1. Mg3AuN (Pm-3m): r2SCAN elastic constant C11 158 GPa, elastic constant C12 60.6 GPa, elastic constant C44 57.4 GPa